Computed values

a-Ga-Zn-O (cation ratio Ga:Zn = 1:5), Zn atom (neighbours O at 1.91, 1.98 and 2.05 Å; nearest metal Zn at 2.81 Å; 2.03 Å from the defect) with the most spin in its sphere at an O vacancy holding one H (charge 0; as H on metal; the missing O was bonded to 5 Zn; nearest metals Zn at 2.0 Å, Zn at 2.2 Å, Zn at 2.2 Å, Zn at 2.4 Å and Zn at 2.4 Å) / HSE06 on r2SCAN geometries (remark: not checked against measurements; a learned potential made the glass; it may ionize in a larger cell; the isotropic part lacks core polarization; this form is never the stable one in HSE06) / a_iso(⁶⁷Zn) 351 MHz / zinc-67 principal hyperfine parameter A of smallest magnitude 339 MHz / zinc-67 principal hyperfine parameter A of intermediate magnitude 343 MHz / principal value of A(⁶⁷Zn) with the largest magnitude 372 MHz
amorphous 1:3:6 indium-gallium-zinc oxide, Zn atom (neighbours O at 1.91, 1.93, 1.94 and 2.03 Å; H at 1.76 Å; nearest metal Zn at 2.98 Å; 1.76 Å from the defect) at interstitial H (charge 0; as H on metal; nearest metals Zn at 1.8 Å, Zn at 1.8 Å, Zn at 2.1 Å, Zn at 2.4 Å and Ga at 3.0 Å) / LAK on r2SCAN geometries (remark: a learned potential made the glass; the structure isn't a minimum in HSE06; the isotropic part lacks core polarization; this form is never the stable one in HSE06) / a_iso(⁶⁷Zn) -42.6 MHz / zinc-67 principal hyperfine parameter A of smallest magnitude -20.2 MHz / zinc-67 principal hyperfine parameter A of intermediate magnitude -51.7 MHz / principal value of A(⁶⁷Zn) with the largest magnitude -55.9 MHz
amorphous In-Ga-Zn oxide (In:Ga:Zn = 2:1:1), Zn atom (neighbours O at 1.89, 1.93, 2.03, 2.13 and 2.34 Å; nearest metal Ga at 2.86 Å; 4.34 Å from the defect) at interstitial H (charge 0; as H on metal; nearest metals Ga at 1.9 Å, Zn at 2.6 Å, Ga at 2.7 Å, Ga at 2.8 Å and In at 2.9 Å) / r²SCAN (remark: a learned potential made the glass; the isotropic part lacks core polarization; this form is never the stable one in HSE06) / a_iso(⁶⁷Zn) -6.2 MHz / zinc-67 principal hyperfine parameter A of smallest magnitude -5.1 MHz / zinc-67 principal hyperfine parameter A of intermediate magnitude -5.7 MHz / principal value of A(⁶⁷Zn) with the largest magnitude -7.7 MHz
amorphous 3:1:1 indium-gallium-zinc oxide, Zn atom (neighbours O at 1.88, 1.90, 2.06 and 2.09 Å; H at 2.04 Å; nearest metal Zn at 2.76 Å; 2.04 Å from the defect) at interstitial H (charge 0; as H on metal; nearest metals Zn at 1.7 Å, Zn at 2.0 Å, In at 2.9 Å, In at 3.0 Å and In at 3.2 Å) / LAK on r2SCAN geometries (remark: a learned potential made the glass; the structure isn't a minimum in HSE06; the isotropic part lacks core polarization; this form is never the stable one in HSE06) / a_iso(⁶⁷Zn) -22.8 MHz / zinc-67 principal hyperfine parameter A of smallest magnitude -19.1 MHz / zinc-67 principal hyperfine parameter A of intermediate magnitude -22.1 MHz / principal value of A(⁶⁷Zn) with the largest magnitude -27.1 MHz